Calculated properties

## Ag1 H2 Li1 O2 in Pm
GGA-PBEsol results
average distance from the Ag site to its 14 nearest neighbors: 2.640 Å